DFT results

γ-molybdenum monocarbide (space group #187), boron replacing carbon (B_{C}), 1 in 18 by PBEsol+DMFT → highest long-lived on-site d-electron moment in the paramagnetic (PM) phase 0.088 Bohr magnetons, largest instantaneous d-shell magnetic moment 1.711 Bohr magnetons